compound, space group, theory, result
OsGa3, P42/mnm, rev-vdW-DF2, computed min. direct gap 0.802 eV
CuBiIn4, P4/mmm, optPBE-vdW, density of states N(E) averaged over approximately EF ± 0.4 eV 0.440 states/eV per atom
ZrCoAs, F-43m, hybrid DFT (HSE06), computed E_gap 1.88 eV
MgLaScCd, F-43m, DFT (LDA), heat of formation -0.17 eV atom⁻¹